Simulation summary

Fe2NiPtB4 (space group Pm), 1 + 1 superlattice by PET-OMat-S (machine-learned potential) → polycrystalline shear modulus in the Voigt-Reuss-Hill approximation 100.1 GPa, isotropic Young's modulus in the Voigt–Reuss–Hill (VRH) scheme 264.6 GPa, highest zone-center phonon frequency of the computed cell 687.1 cm^-1, polycrystalline Poisson's ratio ν (Hill average) 0.321, vL (polycrystal) 6.243 km s⁻¹, transverse elastic wave velocity in the polycrystal 3.203 km s⁻¹